| crystal | space group | functional | computed E_gap [eV] |
|---|---|---|---|
| Cs2Pd3Se5 | Cm | HSEsol | 1.64 |